{"compound": "Cr3Hf2ZrN6", "space_group": "Amm2", "system": "+4.5% shear strain between [010] and [100]", "method": "PBE", "computed band-gap energy [eV]": 0.00}
{"compound": "K2PbSnICl5", "space_group": "Pmmm", "method": "PBE", "computed band-gap energy [eV]": 1.09}
{"compound": "Hf3Zr2S10", "space_group": "C2/m", "system": "+2% uniaxial strain along [010]", "method": "HSE06@PBE", "computed band-gap energy [eV]": 1.68}
{"compound": "RePt9", "space_group": "P-6m2", "method": "PBE", "computed band-gap energy [eV]": 0.00}